First-principles data

ωB97M-V//ωB97X-D3(BJ) gives the gas-phase dissociative ionization e⁻ + AsMe2(OSiMe3) → AsMe(OSiMe3) + CH3⁺ + 2 e⁻ (remark: not checked against measurements) a thermodynamic threshold (T = 0 K) of 12.46 eV.

LAK on r2SCAN geometries predicts that an O atom (bonded to 1 In and 2 Ga at 1.79 to 2.02 Å) in indium gallium oxide (amorphous, 1 In per 5 Ga) (pristine, quenched model 3) (remark: such values missed their lab check; a learned potential made the glass) has a ¹⁷O quadrupole coupling constant (C_Q) of 5.41 MHz.

r2SCAN with HSE06 band edges predicts that Re on Sr's site in cubic SrTiO3 (space group Pm-3m) (remark: an unsure finite-size correction) has a zero-phonon transition energy for electron capture by the q = +5 defect of 1.88 eV, an E_rel (e⁻ capture at q = +5) of 0.93 eV, an average phonon energy for electron capture in charge state +5 of 74 meV, a lower bound on the Huang–Rhys factor S for electron capture in charge state +5 of 12.5, a classical activation energy for non-radiative electron capture by a centre of charge +5 of 0.24 eV and a photoluminescence linewidth at 300 K for recombination of a conduction-band electron with the defect in charge state +5 of 0.66 eV.

RPBE-D3(0) on r2SCAN+rVV10 geometries gives one H2S molecule on free-standing monolayer h-BN with a triangular 16-atom hole (ten B and six N) whose 12 rim atoms are replaced by O (the two faces of the relaxed defect are inequivalent, one labelled upper) (remark: r2SCAN+rVV10 missed its lab check on the few such cases measured) a physisorption energy on the upper side, negative if bound of -0.259 eV.

DFT (PBEsol) predicts that dinickel silicide (space group Pnma, no. 62) (Co2Si structure with b < a < c, sheared on the (010) plane in the [001] direction, remaining stresses relaxed to zero) (remark: the same calculation in r2SCAN missed its lab check) has an ideal shear strength τ_max (first peak of true stress vs. strain) of 6.20 GPa.

hybrid DFT (HSE06) gives a Zn_Sn center in rutile stannic oxide (space group P4_2/mnm, no. 136) (charge -1, spin 1/2, about Cs symmetry, nucleus: Sn with 6 O at 2.06 to 2.07 Å, 3.72 Å from the atom with the most spin) a N↑ − N↓ in the atom's Voronoi cell of 0.000 electrons.

binary-encounter-Bethe (BEB) theory on G0W0 levels//ωB97X-D3(BJ) gives gaseous MoCl6 (name: molybdenum hexachloride) (remark: not checked against measurements) a total electron ionization cross section at 12 eV of 0.452 Å², a total electron ionization cross section at 15 eV of 3.80 Å², a total electron ionization cross section at 20 eV of 10.4 Å², a total electron ionization cross section at 30 eV of 18.6 Å², a total electron ionization cross section at 50 eV of 24.8 Å² and a total electron ionization cross section at 70 eV of 25.7 Å².

r2SCAN ΔSCF on r2SCAN+rVV10 geometries predicts that a C atom (in C8H18N2W; bonded to N and 3 C; one of 2 alike) of the adsorbed product of the step O-H* + O-W(NtBu)2(NMe2)* → (O)2W(NtBu)2* + HNMe2 (earlier: W(NtBu)2(NMe2)2 binds at O-H and loses NMe2 as HNMe2) on amorphous InGaZnO4 surface with OH at an areal density of 6.9 nm⁻² (areal coverage of 0.86 per square nanometer) (remark: its lab check passed, but had no case like this; one small patch, and a learned potential made the glass; the surface is metastable, as it has a lower form; the product may have lower forms) has a BE(C 1s) relative to E_vac of the surface prior to adsorption (single-line experimental calibration) of 290.82 eV.

RPBE//r2SCAN+rVV10 gives the reaction O(surface) + F2(g) → 2 F(surface) + 1/2 O2(g) on rearranged fluorinated wurtzite ZnO(10-10) with surface F, after 2.2 O/nm² are each replaced by 2 F (1.34 nm² supercell) (remark: not checked against measurements; a rebuilt layer, which a real surface needn't reach) an average ΔE of reaction over the coverage range from zero to the present coverage of -3.12 eV.

RPBE//rev-vdW-DF2 gives Mo(N(CH3)2)4 on an Mo(321) slab with 10.8 O per nm² preadsorbed (supercell area of 1.67 nm²) (remark: the same calculation in rev-vdW-DF2 missed its lab check on clean surfaces; the layer rearranges into a higher form than its reference, and a lower one may exist) an E_ads (negative if bound) of 0.09 eV.

r2SCAN ΔSCF on r2SCAN+rVV10 geometries predicts that an F atom (in F2Si; bonded to Si; one of 2 alike) of reacted SiF2 (turned into ClF2Si (with Cl from the slab, on Si)) on Si(100)-(2×1) with two Cl atoms per dimer, one at each end (areal coverage of 0.85 per square nanometer) (remark: not checked against measurements; other products may be lower) has an E_B(F 1s) − E_B(F 1s, F bonded to Si in SiF2 gas) of -1.48 eV, a F 1s BE shift, initial-state part (reference: F bonded to Si in gas-phase SiF2) of 0.39 eV and a final-state contribution to the F 1s core-level shift relative to F bonded to Si in gas-phase SiF2 of -1.87 eV.

r2SCAN + harmonic transition-state theory gives a threefold-coordinated C atom with one dangling bond and three Si neighbours, near the interface between SiO2 and 4H-SiC(1-100) (1.2 Å into the 4H-SiC from interface 2, total charge 0, reaction: C• + H2 → C-H + H) (remark: one path at one site in one model; only H's modes are counted; no tunnelling; the same calculation in HSE06 missed its lab check) a forward kinetic isotope effect, k_H/k_D, at 125 °C of 3.2, a forward kinetic isotope effect, k_H/k_D, at 400 °C of 2.5, a reverse H/D kinetic isotope effect at 125 °C of 2.2 and a reverse H/D kinetic isotope effect at 400 °C of 1.8.

DFT (r2SCAN) gives a Li_i center in zircon (ZrSiO4) (at the energy minimum of the migration path) (remark: not checked against measurements) a V_rel (q = +1, E_F = VBM) of 4.0 Å3 and an Ω_rel for q = +1 with E_F at the conduction-band minimum of 8.5 Å3.

PBEsol on HSE06 geometries predicts that F on O's site next to F on O's site in HfZrO4 (space group Pc) (polar orthorhombic phase, Hf and Zr in alternate (001) planes, charge +1, spin 1/2, on the O site with 1 Hf and 2 Zr at a mean 2.11 Å and the O site with 2 Hf and 1 Zr at a mean 2.11 Å, about C1 symmetry, nucleus: Zr with 7 O at 2.03 to 2.30 Å, 3.47 Å from the atom with the most spin) (remark: this charge is never the stable one) has a N↑ − N↓ in the atom's Voronoi cell of 0.010 electrons.

DFT (r2SCAN) predicts that a Si vacancy with added 3 H near the interface of pseudomorphic Si0.75Ge0.25 on Si(001) (Si0.75Ge0.25 side of interface 1, d = 3.4 Å) (remark: one site in one model; not checked against measurements) has a binding energy (positive if bound) relative to 3 separate atoms of interstitial H 8.3 Å into the Si0.75Ge0.25 (Fermi level at mid-gap of Si0.75Ge0.25) of 6.15 eV and a binding energy (positive if bound) relative to 3 separate atoms of interstitial H 8.3 Å into the Si0.75Ge0.25 (Fermi level at the CBM of Si0.75Ge0.25) of 4.83 eV.

hybrid DFT (HSE06) gives the (B_Mg–Na_Mg) defect complex in magnesia (space group Fm-3m, no. 225) (most favourable atomic arrangement for each defect charge) (remark: the supercell may bias an open shell's anisotropy; not checked against measurements) a lowest (most negative or least positive) strain derivative of the formation energy among defect orientations, (001) biaxial tension, charge state -1, Fermi level at the valence band maximum of -104 meV/%, a biaxial strain coefficient of the defect formation energy ((001) plane, tensile positive), highest value over all orientations, charge state -1, Fermi energy at the valence-band edge of -97 meV/%, a strain sensitivity of the defect formation energy under [110] uniaxial tensile stress, signed minimum over orientations (q = -1, Fermi level at VBM) of -89 meV/% and a max ∂E_form/∂ε for [110] uniaxial stress, tension positive, maximum taken over orientations, charge state q = -1, ε_F = VBM of -3 meV/%.

hybrid DFT (HSE06) predicts that the (Sc_Al–V_N) defect complex in wurtzite aluminum nitride (space group P6_3mc, no. 186) (charge -2, spin 1/2, about C1 symmetry, nucleus: N with 4 Al at 1.85 to 1.98 Å, 3.55 Å from the atom with the most spin) has a ¹⁴N isotropic hyperfine coupling constant of 22.9 MHz, a ¹⁴N dipolar HFCC A_dip (A∥ = A_iso + 2A_dip) of 2.08 MHz, a C_Q(¹⁴N) of -0.28 MHz, an electric field gradient asymmetry parameter of 0.23, a N↑ − N↓ in the atom's Voronoi cell of 0.049 electrons and a s-orbital spin population in the atom's PAW sphere of 0.008 electrons.

DFT (r2SCAN) predicts that diffusion of Al on interstitial sites along the (11-21) twin boundary in TaN of WC type (remark: not checked against measurements; some host atoms leave their sites in the lowest form) has a segregation energy referenced to the identical defect in bulk TaN (negative values favor segregation) of -5.71 eV.

HSE06-D3(BJ)//r2SCAN+rVV10 gives the etch reaction GaF3(s) + CH3SH(g) → GaF2(SCH3)(g) + HF(g) of bulk GaF3 (space group R-3c) (remark: only r2SCAN+rVV10 has a lab check's verdict) an energy of the overall reaction per atom removed of 2.18 eV.

r2SCAN+rVV10 gives the band of the symmetric Ir-C stretch of CH2 bonded to two Ir (one mode per cell) at the reacting site after the step Me* → CH2* + H* (earlier: Me is adsorbed alone) on bare Ir(111) surface (1.0 nm² surface cell) (remark: such values missed their lab check in r2SCAN+rVV10; other bonds also changed, which the equation doesn't show; the product may have lower forms) a vibrational frequency in the harmonic approximation of 611 1/cm and a harmonic vibrational frequency upon H-to-D isotopic substitution of 575 1/cm.

PBEsol ΔSCF on r2SCAN+rVV10 geometries gives an F atom (bonded to C; one of 3 alike) of intact adsorbed CF3 on Ru(0001)-(2×2) with 0.25 ML of O in hcp sites (areal coverage of 0.99 per square nanometer) (remark: its lab check passed, but had no case like this) a F 1s core-level binding energy relative to E_F (calibrated against one experimental peak) of 685.58 eV.

hybrid DFT (HSE06) predicts that the (Ba_Hf–Cu_i) defect complex in baddeleyite-type hafnia (most favourable atomic arrangement for each defect charge) (remark: the supercell may bias an open shell's anisotropy; not checked against measurements) has a formation energy change ΔE_form of the defect in charge state 0 for a -1.5% hydrostatic change in cell volume of 498 meV, a formation energy change ΔE_form of the defect in charge state 0 for a +1.5% hydrostatic change in cell volume of -520 meV, a formation energy at +2% (001) biaxial strain relative to the unstrained crystal, q = 0 of -990 meV, a formation energy relative to the unstrained crystal at -1% strain under [100] uniaxial stress, defect charge 0 of 236 meV and a formation energy relative to the unstrained crystal at +1% strain under [100] uniaxial stress, defect charge 0 of -246 meV.

HSE06 on r2SCAN+rVV10 geometries gives Pca2₁ Hf0.5Zr0.5O2 with La on 6.25% and Ta on 6.25% of the cation sites (film constrained in plane to the (001) net of the polar phase, biaxially strained by +2%, own lowest-energy orientation, alloy modeled by one Hf14Zr14La2Ta2O64 SQS) (remark: not checked against measurements) a total energy relative to the ferroelectric orthorhombic (Pca2_1) film of -10.4 meV per formula unit.

hybrid DFT (HSE06) gives the (Y_Ti–H_i) defect complex in anatase titania (charge +1, spin 1/2, about Cs symmetry, nucleus: Ti with 6 O at 1.82 to 2.13 Å, 2.13 Å from the atom with the most spin) (remark: a lower, rearranged state exists) a principal value of A(⁴⁷Ti) with the smallest magnitude of 2.52 MHz, a ⁴⁷Ti principal hyperfine coupling constant (intermediate in magnitude) of 2.88 MHz, a ⁴⁷Ti principal hyperfine coupling constant (largest in magnitude) of 3.05 MHz and a core contribution to A_iso(⁴⁷Ti) of -0.97 MHz.